Relaxed structures from a DFT study of Hf(cyclo[C(CH2)CHCHCHCH])(MeCp) adsorbed on Hf/N-terminated HfN(100)

They can include metastable forms and reference structures, such as a clean host or a free molecule. Learned potentials proposed many of the starting structures, and made any amorphous part.

A slab (C12H13Hf61N60), relaxed in rev-vdW-DF2 with the first 60 atoms held:
146
Lattice="13.205 0 0 -6.2141 11.6514 0 0 0 25" pbc="T T F"
N 0.01 0 6
Hf 8.166 0.388 6
N 3.117 0.777 6
Hf 11.273 1.165 6
N 6.224 1.554 6
Hf 1.175 1.942 6
N 9.331 2.33 6
Hf 4.282 2.719 6
N -0.767 3.107 6
Hf 7.389 3.495 6
N 2.34 3.884 6
Hf 10.496 4.272 6
N 5.447 4.661 6
Hf 0.398 5.049 6
N 8.554 5.437 6
Hf 3.505 5.826 6
N -1.544 6.214 6
Hf 6.613 6.603 6
N 1.563 6.991 6
Hf -3.485 7.379 6
N 4.671 7.768 6
Hf -0.378 8.156 6
N 7.778 8.544 6
Hf 2.729 8.933 6
N -2.32 9.321 6
Hf 5.836 9.71 6
N 0.787 10.098 6
Hf -4.262 10.486 6
N 3.894 10.875 6
Hf -1.155 11.263 6
Hf 0.01 0 8.265
N 8.166 0.388 8.265
Hf 3.117 0.777 8.265
N 11.273 1.165 8.265
Hf 6.224 1.554 8.265
N 1.175 1.942 8.265
Hf 9.331 2.33 8.265
N 4.282 2.719 8.265
Hf -0.767 3.107 8.265
N 7.389 3.495 8.265
Hf 2.34 3.884 8.265
N 10.496 4.272 8.265
Hf 5.447 4.661 8.265
N 0.398 5.049 8.265
Hf 8.554 5.437 8.265
N 3.505 5.826 8.265
Hf -1.544 6.214 8.265
N 6.613 6.603 8.265
Hf 1.563 6.991 8.265
N -3.485 7.379 8.265
Hf 4.671 7.768 8.265
N -0.378 8.156 8.265
Hf 7.778 8.544 8.265
N 2.729 8.933 8.265
Hf -2.32 9.321 8.265
N 5.836 9.71 8.265
Hf 0.787 10.098 8.265
N -4.262 10.486 8.265
Hf 3.894 10.875 8.265
N -1.155 11.263 8.265
Hf 8.177 0.379 10.533
Hf 11.279 1.148 10.526
Hf 1.171 1.931 10.534
Hf 4.278 2.719 10.526
Hf 7.385 3.496 10.522
Hf 10.502 4.275 10.52
Hf 0.401 5.049 10.524
Hf 3.513 5.838 10.534
Hf 6.604 6.623 10.52
Hf -3.5 7.389 10.538
Hf -0.375 8.152 10.523
Hf 2.748 8.934 10.541
Hf -4.278 10.485 10.527
N 3.901 10.874 10.545
Hf -1.157 11.267 10.526
N 3.113 0.773 10.57
N 6.227 1.551 10.568
N 9.336 2.329 10.557
N -0.766 3.101 10.565
N 2.342 3.886 10.568
N 5.448 4.668 10.559
N 8.548 5.441 10.561
N -1.546 6.218 10.569
N 1.569 6.992 10.57
N 4.674 7.776 10.611
N 7.773 8.55 10.554
N -2.322 9.325 10.566
Hf 5.836 9.71 10.641
N 0.789 10.095 10.561
N 6.994 11.639 10.613
Hf 3.134 0.784 12.723
Hf 6.223 1.557 12.716
Hf 9.329 2.351 12.696
Hf -0.766 3.126 12.71
Hf 2.342 3.88 12.717
Hf 5.452 4.638 12.704
Hf 8.558 5.42 12.7
Hf -1.544 6.214 12.719
Hf 1.552 6.987 12.717
Hf -2.315 9.324 12.709
Hf 0.77 10.092 12.704
Hf 0.047 0.038 12.833
N 8.147 0.405 12.825
N 11.268 1.192 12.787
N 3.5 5.816 12.843
N 6.623 6.578 12.769
N -3.467 7.373 12.833
Hf 7.79 8.53 12.782
N 2.711 8.925 12.845
N -4.237 10.49 12.819
Hf 3.856 10.887 12.765
N 1.181 1.951 12.869
N 4.282 2.717 12.859
N 7.39 3.494 12.855
N 10.498 4.273 12.855
N 0.399 5.051 12.855
Hf 4.659 7.736 12.868
N -0.38 8.155 12.858
N 5.818 9.732 12.937
N -1.153 11.263 12.857
H 8.22 7.541 14.675
H 2.966 11.558 14.718
H 5.284 6.473 14.791
H 11.456 1.308 15.238
Hf 5.843 9.795 15.23
C 7.621 8.241 15.294
C 3.819 11.208 15.326
C 5.2 7.391 15.411
H 2.287 8.773 15.467
C 11.118 0.416 15.753
H -4.053 9.83 15.765
C -4.963 9.304 16.047
H 4.367 7.257 16.114
C 6.469 7.762 16.068
C 2.438 9.282 16.433
C 3.59 10.234 16.372
H 1.506 9.82 16.677
C 5.341 11.597 17.009
H 2.587 8.515 17.207
C 6.516 8.457 17.305
C 7.554 9.421 17.276
C 4.509 10.512 17.399
H 12.374 0.365 17.588
H 5.789 8.323 18.1
H 7.79 10.129 18.068
H 4.566 9.982 18.345

A slab (C12H13Hf61N60), relaxed in rev-vdW-DF2 with the first 60 atoms held:
146
Lattice="13.205 0 0 -6.2141 11.6514 0 0 0 25" pbc="T T F"
N 0.01 0 6
Hf 8.166 0.388 6
N 3.117 0.777 6
Hf 11.273 1.165 6
N 6.224 1.554 6
Hf 1.175 1.942 6
N 9.331 2.33 6
Hf 4.282 2.719 6
N -0.767 3.107 6
Hf 7.389 3.495 6
N 2.34 3.884 6
Hf 10.496 4.272 6
N 5.447 4.661 6
Hf 0.398 5.049 6
N 8.554 5.437 6
Hf 3.505 5.826 6
N -1.544 6.214 6
Hf 6.613 6.603 6
N 1.563 6.991 6
Hf -3.485 7.379 6
N 4.671 7.768 6
Hf -0.378 8.156 6
N 7.778 8.544 6
Hf 2.729 8.933 6
N -2.32 9.321 6
Hf 5.836 9.71 6
N 0.787 10.098 6
Hf -4.262 10.486 6
N 3.894 10.875 6
Hf -1.155 11.263 6
Hf 0.01 0 8.265
N 8.166 0.388 8.265
Hf 3.117 0.777 8.265
N 11.273 1.165 8.265
Hf 6.224 1.554 8.265
N 1.175 1.942 8.265
Hf 9.331 2.33 8.265
N 4.282 2.719 8.265
Hf -0.767 3.107 8.265
N 7.389 3.495 8.265
Hf 2.34 3.884 8.265
N 10.496 4.272 8.265
Hf 5.447 4.661 8.265
N 0.398 5.049 8.265
Hf 8.554 5.437 8.265
N 3.505 5.826 8.265
Hf -1.544 6.214 8.265
N 6.613 6.603 8.265
Hf 1.563 6.991 8.265
N -3.485 7.379 8.265
Hf 4.671 7.768 8.265
N -0.378 8.156 8.265
Hf 7.778 8.544 8.265
N 2.729 8.933 8.265
Hf -2.32 9.321 8.265
N 5.836 9.71 8.265
Hf 0.787 10.098 8.265
N -4.262 10.486 8.265
Hf 3.894 10.875 8.265
N -1.155 11.263 8.265
Hf 8.155 0.417 10.522
Hf 11.273 1.182 10.52
Hf 1.17 1.945 10.533
Hf 4.298 2.705 10.526
Hf 7.396 3.487 10.519
Hf 0.375 5.041 10.531
Hf 3.505 5.826 10.524
N -1.554 6.204 10.539
Hf 6.62 6.599 10.529
Hf -3.482 7.358 10.528
Hf -0.391 8.136 10.531
Hf 2.73 8.929 10.521
Hf 5.839 9.704 10.524
Hf -4.26 10.491 10.526
Hf -1.145 11.288 10.526
N 0.005 0.002 10.568
N 3.12 0.78 10.569
N 6.231 1.563 10.581
N 9.333 2.334 10.568
N -0.77 3.107 10.603
N 2.34 3.883 10.577
N 5.451 4.656 10.572
N 8.553 5.431 10.593
N 1.557 6.985 10.561
N 4.673 7.764 10.557
N 7.787 8.541 10.567
N -2.316 9.325 10.568
N 0.786 10.099 10.579
N 3.889 10.883 10.561
Hf 10.491 4.271 10.667
Hf 3.116 0.778 12.719
N 7.371 3.52 12.742
Hf 2.346 3.89 12.718
Hf 5.425 4.665 12.713
Hf 1.579 6.986 12.704
Hf 4.669 7.769 12.712
Hf 7.773 8.561 12.713
Hf -2.332 9.331 12.702
Hf 0.793 10.094 12.712
Hf 3.91 10.851 12.69
Hf -6.2 11.633 12.716
N 8.162 0.357 12.773
N 11.286 1.13 12.803
Hf 9.33 2.295 12.805
N 4.282 2.722 12.845
Hf -0.725 3.065 12.823
N 0.42 5.05 12.833
Hf 8.482 5.466 12.831
Hf -1.535 6.228 12.775
N -3.495 7.408 12.81
N -0.37 8.177 12.819
N 2.725 8.931 12.846
N -1.146 11.268 12.842
Hf 6.231 1.576 12.91
N 1.184 1.935 12.87
N 10.479 4.258 12.944
N 3.501 5.827 12.861
N 6.596 6.61 12.866
N 5.835 9.706 12.863
N -4.255 10.487 12.863
H -0.98 7.116 14.731
H 9.349 0.671 14.885
Hf 10.373 4.329 15.128
C 6.706 1.895 15.188
C 9.299 1.668 15.326
C -1.544 6.319 15.254
H 6.55 0.86 15.556
C 8.051 2.321 15.607
H 5.938 2.525 15.669
H -3.492 7.402 15.656
H 0.176 4.985 15.884
C -2.772 6.65 15.968
C -0.821 5.366 16.088
C 10.298 2.114 16.285
H 11.243 1.617 16.481
C 8.361 3.346 16.558
H 7.615 3.997 17.01
C 9.655 3.065 17.103
C -2.752 5.986 17.211
C -1.563 5.201 17.271
H 8.426 6.322 17.845
H 10.047 3.479 18.022
H -1.284 4.547 18.096
C 9.42 6.144 18.281
H 9.356 5.268 18.943
H -3.542 7.012 18.916

A slab (C12H13Hf61N60), relaxed in rev-vdW-DF2 with the first 60 atoms held:
146
Lattice="13.205 0 0 -6.2141 11.6514 0 0 0 25" pbc="T T F"
N 0.01 0 6
Hf 8.166 0.388 6
N 3.117 0.777 6
Hf 11.273 1.165 6
N 6.224 1.554 6
Hf 1.175 1.942 6
N 9.331 2.33 6
Hf 4.282 2.719 6
N -0.767 3.107 6
Hf 7.389 3.495 6
N 2.34 3.884 6
Hf 10.496 4.272 6
N 5.447 4.661 6
Hf 0.398 5.049 6
N 8.554 5.437 6
Hf 3.505 5.826 6
N -1.544 6.214 6
Hf 6.613 6.603 6
N 1.563 6.991 6
Hf -3.485 7.379 6
N 4.671 7.768 6
Hf -0.378 8.156 6
N 7.778 8.544 6
Hf 2.729 8.933 6
N -2.32 9.321 6
Hf 5.836 9.71 6
N 0.787 10.098 6
Hf -4.262 10.486 6
N 3.894 10.875 6
Hf -1.155 11.263 6
Hf 0.01 0 8.265
N 8.166 0.388 8.265
Hf 3.117 0.777 8.265
N 11.273 1.165 8.265
Hf 6.224 1.554 8.265
N 1.175 1.942 8.265
Hf 9.331 2.33 8.265
N 4.282 2.719 8.265
Hf -0.767 3.107 8.265
N 7.389 3.495 8.265
Hf 2.34 3.884 8.265
N 10.496 4.272 8.265
Hf 5.447 4.661 8.265
N 0.398 5.049 8.265
Hf 8.554 5.437 8.265
N 3.505 5.826 8.265
Hf -1.544 6.214 8.265
N 6.613 6.603 8.265
Hf 1.563 6.991 8.265
N -3.485 7.379 8.265
Hf 4.671 7.768 8.265
N -0.378 8.156 8.265
Hf 7.778 8.544 8.265
N 2.729 8.933 8.265
Hf -2.32 9.321 8.265
N 5.836 9.71 8.265
Hf 0.787 10.098 8.265
N -4.262 10.486 8.265
Hf 3.894 10.875 8.265
N -1.155 11.263 8.265
Hf 8.16 0.386 10.52
Hf 11.278 1.165 10.522
Hf 1.179 1.942 10.525
Hf 4.287 2.731 10.534
Hf 7.383 3.514 10.524
Hf 10.484 4.283 10.534
Hf 0.4 5.045 10.526
N 8.548 5.438 10.547
Hf 3.521 5.826 10.527
Hf -3.505 7.377 10.54
Hf -0.382 8.159 10.525
Hf 2.742 8.923 10.538
Hf 5.845 9.688 10.52
Hf -4.27 10.472 10.534
Hf -1.158 11.262 10.524
N 3.115 0.773 10.568
N 6.224 1.56 10.564
N 9.326 2.332 10.557
N -0.77 3.11 10.568
N 2.344 3.888 10.57
N 5.455 4.673 10.61
N -1.546 6.218 10.565
Hf 6.615 6.601 10.639
N 1.566 6.987 10.566
N 4.675 7.761 10.557
N 7.774 8.535 10.609
N -2.326 9.319 10.572
N 0.789 10.094 10.569
N 3.901 10.871 10.56
N -6.204 11.643 10.558
Hf 0.005 0.023 12.703
Hf 3.116 0.78 12.717
Hf 6.223 1.534 12.708
Hf 9.334 2.31 12.695
Hf -0.766 3.105 12.716
Hf 2.324 3.877 12.724
Hf -1.527 6.221 12.71
Hf 1.558 6.988 12.709
Hf -2.308 9.322 12.721
Hf 0.788 10.097 12.719
Hf 3.89 10.892 12.699
N 7.394 3.468 12.774
N 10.516 4.254 12.826
Hf 5.408 4.62 12.836
Hf 8.593 5.427 12.774
N 3.481 5.822 12.819
N -3.468 7.387 12.849
Hf 4.657 7.781 12.78
N 2.714 8.94 12.835
N 5.825 9.733 12.768
N -4.256 10.496 12.841
N 8.164 0.388 12.856
N 11.273 1.167 12.855
N 1.176 1.943 12.858
N 4.276 2.707 12.869
N 0.397 5.049 12.856
N 6.627 6.582 12.939
N -0.375 8.157 12.858
Hf 7.793 8.575 12.871
N -1.156 11.26 12.854
H 9.483 4.819 14.745
H 4.245 8.773 14.683
H 7.181 9.858 14.786
H 7.267 3.29 15.154
Hf 6.608 6.48 15.227
C 8.585 5.12 15.315
C 4.84 8.084 15.314
C 7.274 8.926 15.383
C 7.538 4.188 15.698
H 3.292 6.528 15.827
C 4.218 7.038 16.083
C 6.017 8.547 16.054
H 8.117 9.043 16.076
C 8.723 6.057 16.415
H 9.473 6.843 16.476
C 7.086 4.531 16.995
H 5.107 3.699 17.201
C 4.944 6.898 17.286
C 6.002 7.844 17.285
C 7.847 5.642 17.439
C 6.051 3.774 17.766
H 6.394 2.745 17.96
H 4.716 6.193 18.081
H 6.762 7.959 18.052
H 7.736 6.113 18.412
H 5.839 4.244 18.736

A slab (C12H13Hf61N60), relaxed in rev-vdW-DF2 with the first 60 atoms held:
146
Lattice="13.205 0 0 -6.2141 11.6514 0 0 0 25" pbc="T T F"
N 0.01 0 6
Hf 8.166 0.388 6
N 3.117 0.777 6
Hf 11.273 1.165 6
N 6.224 1.554 6
Hf 1.175 1.942 6
N 9.331 2.33 6
Hf 4.282 2.719 6
N -0.767 3.107 6
Hf 7.389 3.495 6
N 2.34 3.884 6
Hf 10.496 4.272 6
N 5.447 4.661 6
Hf 0.398 5.049 6
N 8.554 5.437 6
Hf 3.505 5.826 6
N -1.544 6.214 6
Hf 6.613 6.603 6
N 1.563 6.991 6
Hf -3.485 7.379 6
N 4.671 7.768 6
Hf -0.378 8.156 6
N 7.778 8.544 6
Hf 2.729 8.933 6
N -2.32 9.321 6
Hf 5.836 9.71 6
N 0.787 10.098 6
Hf -4.262 10.486 6
N 3.894 10.875 6
Hf -1.155 11.263 6
Hf 0.01 0 8.265
N 8.166 0.388 8.265
Hf 3.117 0.777 8.265
N 11.273 1.165 8.265
Hf 6.224 1.554 8.265
N 1.175 1.942 8.265
Hf 9.331 2.33 8.265
N 4.282 2.719 8.265
Hf -0.767 3.107 8.265
N 7.389 3.495 8.265
Hf 2.34 3.884 8.265
N 10.496 4.272 8.265
Hf 5.447 4.661 8.265
N 0.398 5.049 8.265
Hf 8.554 5.437 8.265
N 3.505 5.826 8.265
Hf -1.544 6.214 8.265
N 6.613 6.603 8.265
Hf 1.563 6.991 8.265
N -3.485 7.379 8.265
Hf 4.671 7.768 8.265
N -0.378 8.156 8.265
Hf 7.778 8.544 8.265
N 2.729 8.933 8.265
Hf -2.32 9.321 8.265
N 5.836 9.71 8.265
Hf 0.787 10.098 8.265
N -4.262 10.486 8.265
Hf 3.894 10.875 8.265
N -1.155 11.263 8.265
Hf 8.172 0.37 10.524
Hf 11.269 1.158 10.534
Hf 1.172 1.945 10.523
Hf 4.277 2.715 10.522
Hf 7.397 3.495 10.521
Hf 10.503 4.273 10.524
Hf 0.404 5.058 10.538
Hf 3.497 5.842 10.518
Hf 6.614 6.633 10.525
Hf -3.503 7.389 10.527
Hf -0.359 8.159 10.533
Hf 5.834 9.699 10.516
Hf -4.276 10.469 10.525
Hf -1.139 11.252 10.536
N 3.114 0.765 10.573
N 6.226 1.551 10.553
N 9.332 2.326 10.558
N -0.765 3.107 10.567
N 2.343 3.89 10.564
N 5.449 4.67 10.56
N 8.552 5.443 10.573
N -1.546 6.224 10.574
N 1.569 6.997 10.604
N 4.67 7.77 10.57
N 7.77 8.549 10.581
N -2.32 9.318 10.571
N 0.796 10.094 10.55
N 3.894 10.866 10.599
N -6.207 11.647 10.569
Hf 2.733 8.933 10.663
Hf 0.026 0.015 12.714
Hf 3.12 0.783 12.715
Hf 6.226 1.567 12.691
Hf 9.332 2.348 12.706
Hf -0.765 3.11 12.717
Hf 2.343 3.865 12.715
Hf 5.447 4.633 12.69
Hf 8.556 5.431 12.714
Hf -1.552 6.207 12.717
Hf -2.329 9.315 12.709
N 5.839 9.74 12.741
N 8.168 0.418 12.794
N 3.513 5.789 12.795
N 6.63 6.58 12.77
Hf 1.549 6.941 12.83
Hf 4.688 7.741 12.805
N -0.401 8.149 12.825
Hf 0.775 10.119 12.781
N -4.262 10.49 12.834
Hf 3.942 10.931 12.834
N -1.172 11.271 12.828
N 11.284 1.179 12.871
N 1.18 1.94 12.857
N 4.281 2.714 12.857
N 7.392 3.494 12.855
N 10.498 4.277 12.858
N 0.397 5.042 12.876
N -3.496 7.379 12.855
Hf 7.758 8.557 12.911
N 2.744 8.932 12.945
H -0.125 10.682 14.766
H 5.46 6.313 14.859
H 8.138 1.094 15.126
Hf 2.811 8.994 15.14
C 7.181 8.65 15.187
C 5.021 7.199 15.32
C 0.672 10.154 15.32
H 7.821 7.829 15.572
H -0.227 8.092 15.56
C 5.799 8.37 15.614
H 7.545 9.582 15.654
C 0.446 8.858 15.933
C 8.021 0.732 16.159
C 1.57 10.906 16.191
C 3.941 7.086 16.285
H 3.358 6.188 16.468
H 7.166 1.269 16.612
C 5.04 9.096 16.589
H 8.925 1.004 16.723
H 5.371 10.025 17.05
C 4.053 8.211 17.127
C 1.172 8.828 17.134
C 1.844 10.072 17.292
H 1.244 7.972 17.802
H 3.513 8.37 18.052
H 2.492 10.348 18.121

A slab (C12H13Hf61N60), relaxed in rev-vdW-DF2 with the first 60 atoms held:
146
Lattice="13.205 0 0 -6.2141 11.6514 0 0 0 25" pbc="T T F"
N 0.01 0 6
Hf 8.166 0.388 6
N 3.117 0.777 6
Hf 11.273 1.165 6
N 6.224 1.554 6
Hf 1.175 1.942 6
N 9.331 2.33 6
Hf 4.282 2.719 6
N -0.767 3.107 6
Hf 7.389 3.495 6
N 2.34 3.884 6
Hf 10.496 4.272 6
N 5.447 4.661 6
Hf 0.398 5.049 6
N 8.554 5.437 6
Hf 3.505 5.826 6
N -1.544 6.214 6
Hf 6.613 6.603 6
N 1.563 6.991 6
Hf -3.485 7.379 6
N 4.671 7.768 6
Hf -0.378 8.156 6
N 7.778 8.544 6
Hf 2.729 8.933 6
N -2.32 9.321 6
Hf 5.836 9.71 6
N 0.787 10.098 6
Hf -4.262 10.486 6
N 3.894 10.875 6
Hf -1.155 11.263 6
Hf 0.01 0 8.265
N 8.166 0.388 8.265
Hf 3.117 0.777 8.265
N 11.273 1.165 8.265
Hf 6.224 1.554 8.265
N 1.175 1.942 8.265
Hf 9.331 2.33 8.265
N 4.282 2.719 8.265
Hf -0.767 3.107 8.265
N 7.389 3.495 8.265
Hf 2.34 3.884 8.265
N 10.496 4.272 8.265
Hf 5.447 4.661 8.265
N 0.398 5.049 8.265
Hf 8.554 5.437 8.265
N 3.505 5.826 8.265
Hf -1.544 6.214 8.265
N 6.613 6.603 8.265
Hf 1.563 6.991 8.265
N -3.485 7.379 8.265
Hf 4.671 7.768 8.265
N -0.378 8.156 8.265
Hf 7.778 8.544 8.265
N 2.729 8.933 8.265
Hf -2.32 9.321 8.265
N 5.836 9.71 8.265
Hf 0.787 10.098 8.265
N -4.262 10.486 8.265
Hf 3.894 10.875 8.265
N -1.155 11.263 8.265
Hf 8.166 0.405 10.527
Hf 11.264 1.168 10.533
Hf 1.167 1.943 10.524
Hf 4.297 2.726 10.526
Hf 10.483 4.273 10.53
Hf 0.393 5.054 10.529
Hf 3.512 5.82 10.533
Hf 6.619 6.591 10.529
Hf -3.489 7.373 10.484
Hf -0.392 8.152 10.524
Hf 2.733 8.925 10.524
Hf 5.843 9.707 10.529
Hf -4.259 10.473 10.524
Hf -1.152 11.268 10.538
N 3.114 0.776 10.572
N 6.226 1.557 10.56
N 9.328 2.336 10.585
N -0.775 3.113 10.573
Hf 7.387 3.492 10.626
N 2.341 3.88 10.567
N 5.454 4.661 10.584
N 8.556 5.441 10.573
N -1.551 6.213 10.597
N 1.558 6.992 10.57
N 4.68 7.763 10.573
N 7.78 8.537 10.597
N -2.321 9.32 10.585
N 0.788 10.095 10.572
N 3.89 10.873 10.567
N -6.2 11.647 10.57
N -3.477 7.394 12.633
Hf 3.099 0.781 12.707
Hf -0.754 3.113 12.722
Hf 2.322 3.881 12.712
Hf 1.564 6.981 12.718
Hf 4.669 7.782 12.722
Hf 0.799 10.084 12.708
Hf 3.9 10.858 12.713
Hf 6.992 11.647 12.718
N 8.174 0.351 12.814
Hf 6.206 1.521 12.793
Hf 9.387 2.288 12.816
N 4.246 2.708 12.813
N 7.399 3.513 12.8
N 10.519 4.276 12.809
Hf 5.383 4.691 12.816
Hf 8.564 5.453 12.845
Hf -1.564 6.233 12.795
N 6.605 6.625 12.807
N -0.366 8.157 12.805
Hf 7.804 8.535 12.796
Hf -2.326 9.311 12.795
N -4.267 10.498 12.805
N -1.172 11.235 12.843
N 11.287 1.154 12.879
N 1.172 1.938 12.856
N 0.384 5.055 12.872
N 3.489 5.833 12.879
N 2.727 8.928 12.857
N 5.847 9.7 12.872
H 5.686 0.667 14.928
Hf 7.382 3.496 14.924
C 8.521 5.397 15.342
C 9.283 6.66 15.345
C -2.499 6.783 15.327
C 8.727 7.976 15.325
C -2.182 8.185 15.365
C -3.386 8.911 15.363
C 6.157 1.483 15.502
H -1.188 8.604 15.52
H -3.481 9.986 15.518
H -1.809 5.974 15.588
H 7.69 8.209 15.59
H 4.415 2.867 15.881
H 9.105 4.603 15.894
H 7.538 5.55 15.875
H 8.179 0.613 15.989
C 5.431 2.565 16.122
C 7.422 1.368 16.18
C 7.449 2.358 17.196
C 6.231 3.091 17.173
H 5.28 4.99 17.546
H 8.283 2.549 17.871
C 5.85 4.217 18.084
H 6.734 4.693 18.533
H 5.215 3.855 18.909
